Simulation summary

Within r2SCAN+rVV10, cubic MoIn26P27 (F-43m) is found to have a largest atomic moment of 1.54 μB and a magnetisation of 0.03 T. Within r2SCAN, orthorhombic Sc3ZrGaSi2Te (Cmcm) is found to have a volume of 20 Å³ per atom. Within a fit to the RPA's screening (on r2SCAN's bands), tetragonal ZnAlSiN3 (I-42d) is found to have an inverse range of the screening of 1.43 Å⁻¹. rhombohedral Tl2CaTe2 (R-3m) was studied in rev-vdW-DF2, where its volume equals 35 Å³ per atom. orthorhombic K2W2O7 (Cmc2_1) was studied in r2SCAN, where its energy of formation equals -2.4 eV per atom. Within r2SCAN, Co3Rh2Pd4 (R-3m) is found to have a volume of 14 Å³ per atom. Within r2SCAN, H_i in rhombohedral NdSmAl2O6 (R32) (remark: 4f moments left out) is found to have a binding energy of one added H atom of -3.69 eV, a volume that one added H atom takes up of 4.9 Å³ and a change of the cell's net moment with one H atom added of 0.00 μB. rhombohedral BaPbF6 (R-3m) was studied in r2SCAN, where its net moment equals 0.0 μB per atom.